{"compound": "(110) rock-salt ScN surface", "space_group": "Fm3̄m", "system": "9.5 Å thin film", "method": "DFT-PBEsol", "VBM depth below vacuum [eV]": 3.37}